We ran DFT (r2SCAN) on O trapped at a vacancy of Ti in TiSi (Pnma) (O next to 1 Si and 2 Ti) (remark: not checked against measurements) and found that its interstitial O–vacancy binding energy without zero-point correction (positive = attractive) is 1.00 eV and its E_b of interstitial O to the vacancy (with ZPE, E_b > 0 for attraction) is 1.02 eV. When O bound to the Al vacancy in Ni2Al3 (P-3m1, trigonal) (lowest in energy of the symmetry-distinct Al sites, O–Al coordination number 3, one Ni atom shifted from Ni site to Al site) is calculated with DFT (r2SCAN) (remark: not checked against measurements; includes the vacancy's move to another kind of site), the interstitial O–vacancy binding energy without zero-point correction (positive = attractive) is 0.77 eV and the E_b of interstitial O to the vacancy (with ZPE, E_b > 0 for attraction) is 0.76 eV. When O bound to the Nb vacancy in NbAl3 (I4/mmm, tetragonal) (O in 4-fold Al coordination) is calculated with PBEsol on rescaled r2SCAN geometries (remark: not checked against measurements), the interstitial O–vacancy binding energy without zero-point correction (positive = attractive) is 1.83 eV and the trapping energy of interstitial oxygen at the vacancy (positive if trapping is favourable, including r2SCAN zero-point energy) is 1.83 eV.